Simulation summary

According to PBEsol, scandium yttrium nitride (Sc3Y2N5) (No. 71) has a formation energy of -1.96 eV per atom.

At the r2SCAN+rVV10 level, SnSTe (No. 14) shows a formation energy of -0.29 eV per atom.

According to HSE12+SOC, Zr4V4Al3Ga (Amm2) has a density of states within about 0.4 eV of the Fermi level of 0.620 states/eV per atom.

At the PBEsol level, YAgO2 (P63/mmc) (at 4 GPa) shows a static dielectric constant of 10.3.

According to PET-OMAD-S (machine-learned potential), Cd5Se4Te (R3m) has a formation energy of -0.52 eV per atom.

According to r2SCAN+D3(BJ)-ATM, Cd2Cu4SiGeS8 (No. 6) has a volume of 19.2 Å³ per atom.

At the PBEsol level, LaYPdZn intermetallic (No. 216) shows an elastic constant C44 of 21.00 GPa, a Drude plasma energy (mean over directions) of 4.028 eV, a resistivity times mean free path, ρλ (mean over directions) of 14.51 10⁻¹⁶ Ω m², a Poisson's ratio (Hill average) of 0.373, a longitudinal speed of sound in a polycrystal of 3.715 km/s and a transverse speed of sound in a polycrystal of 1.671 km/s.

At the vdW-DF-cx level, Sc2HfAu (P4/mmm) shows a calculated band gap of 0.00 eV.